Computed values

1T-tantalum disulphide (P3̄m1, No. 164), Pb_Ta, 1 in 18 / r²SCAN+D3(BJ) / substitution energy 3.76 eV
AsCsZn (C2/m, No. 12), Sn_As, 1 in 12 / r²SCAN+D3(BJ) / substitution energy 1.69 eV
Al₃Ca₂MgPt₄ (P4̄m2, No. 115), Zn_Mg, 1 in 4 / DFT (PBEsol) / substitution energy 0.09 eV
rhombohedral graphite (C) (R-3m), S substituting for C, 1 in 64 / DFT (r2SCAN) (remark: doubtful: it includes the strain energy of another functional's geometry) / substitution energy 4.01 eV
rhombohedral trinickel carbide, Br_C, 1 in 8 / DFT (r2SCAN) / substitution energy 3.84 eV
GeSb2Te4 (R3m), Si substituting for Te (next to 6 Sb), 1 in 28 / r²SCAN+rVV10 / substitution energy 1.44 eV
B5P3AsSb (R3m), Si substituting for P (site 3 of 3), 1 in 12 / r²SCAN+D3(BJ)-ATM+SOC / substitution energy 1.19 eV
AuBi₂Cu₅Sn₄ (P3m1, No. 156), Sb_Bi (next to 6 Cu), 1 in 6 / r²SCAN+SOC (remark: doubtful: it includes the strain energy of another functional's geometry) / substitution energy -0.39 eV
PbSe₂Zn (P6₃mc, No. 186), Ga_Pb, 1 in 8 / DFT (LDA) (remark: doubtful: it includes the strain energy of another functional's geometry) / substitution energy 0.63 eV
GeSi₆Sn (P3m1, No. 156), Al_Ge, 1 in 4 / hybrid DFT (HSE06) / substitution energy 0.61 eV
Ca₉O₂Sn₃ (P3̄m1, No. 164), Mg_Ca (14-fold site), 1 in 18 / PBEsol+D3(BJ) (remark: doubtful: it includes the strain energy of another functional's geometry) / substitution energy 1.18 eV
face-centered cubic metallic silver, In_Ag, 1 in 27 / rVV10 (remark: doubtful: it includes the strain energy of another functional's geometry) / substitution energy -0.07 eV
Ag₁₁NiSn₄ (Pmm2, No. 25), Bi_Sn (site 1 of 4), 1 in 8 / hybrid DFT (HSE06) (remark: doubtful: it includes the strain energy of another functional's geometry) / substitution energy 0.14 eV
YScCu2O2Se2 (P4mm), Ca substituting for Y, 1 in 4 / PET-OMat-S (machine-learned potential) / substitution energy 1.26 eV
Cu₄RhSc (F4̄3m, No. 216), Lu_Sc, 1 in 4 / r²SCAN+SOC / substitution energy -0.04 eV
modified-fluorite ruthenia, Rh_Ru, 1 in 8 / r²SCAN-L (remark: doubtful: it includes the strain energy of another functional's geometry) / substitution energy 0.41 eV
BaGe₇P₁₂ (R3̄, No. 148), Sn_Ge (6-fold site), 1 in 14 / mBEEF (remark: doubtful: it includes the strain energy of another functional's geometry) / substitution energy -0.33 eV
AuSb₂Sn₃ (I4/mmm, No. 139), In_Sn (next to 4 Au and 2 Sb), 1 in 15 / r²SCAN+SOC (remark: doubtful: it includes the strain energy of another functional's geometry) / substitution energy -0.21 eV
enargite-type Cu₃S₄Sb, As_Sb, 1 in 4 / DFT (r2SCAN) / substitution energy 0.22 eV
Co₄Mn₃Pt (P4̄m2, No. 115), Ga_Co (site 3 of 3), 1 in 16 / DFT (PBEsol) (remark: doubtful) / substitution energy -0.34 eV
pseudobrookite-type magnesium dititanate, Ag_Mg, 1 in 6 / DFT (PBEsol) / substitution energy 6.81 eV
Ag₂CaIn₂ (Fmmm, No. 69), Sc_Ca, 1 in 6 / SOGGA11 (remark: doubtful: it includes the strain energy of another functional's geometry) / substitution energy 0.79 eV
Cr₃W₁₃ (Amm2, No. 38), Ti_W (site 2 of 7), 1 in 26 / PET-OMAD-S (machine-learned potential) / substitution energy -0.53 eV
rock salt cadmium monosulfide, Ca_Cd, 1 in 16 / hybrid DFT (HSE06) (remark: doubtful: it includes the strain energy of another functional's geometry) / substitution energy -3.34 eV
Al₂C₃Th₂ (Pnnm, No. 58), Zr_Th, 1 in 8 / DFT (PBEsol) / substitution energy 0.40 eV
WP2 (C2/m), Si substituting for P (8-fold site), 1 in 24 / hybrid DFT (HSE06) / substitution energy 0.25 eV
Ge₂NbSb₂V (P4mm, No. 99), Sc_Nb, 1 in 4 / MS-PBEl (remark: doubtful: it includes the strain energy of another functional's geometry) / substitution energy -0.32 eV
Ca₃InPt₈ (R3m, No. 160), Zn_In, 1 in 4 / hybrid DFT (HSE06) (remark: doubtful: it includes the strain energy of another functional's geometry) / substitution energy 0.46 eV
TiAl3-type Pd₃Ta, Y_Pd (site 2 of 2), 1 in 27 / r²SCAN+D3(BJ) / substitution energy 1.97 eV
AgCuAl2Te4 (I-4), P substituting for Te, 1 in 16 / DFT (LDA) (remark: doubtful: it includes the strain energy of another functional's geometry) / substitution energy 0.66 eV
Ba₂BiO₆Ta (R3̄, No. 148), W_Ta, 1 in 4 / hybrid DFT (HSE06) (remark: doubtful: it includes the strain energy of another functional's geometry) / substitution energy 3.87 eV
AlGa₇Se₄Te₄ (P3m1, No. 156), Pb_Ga (site 5 of 7), 1 in 21 / DFT (LDA) (remark: doubtful: it includes the strain energy of another functional's geometry) / substitution energy 1.44 eV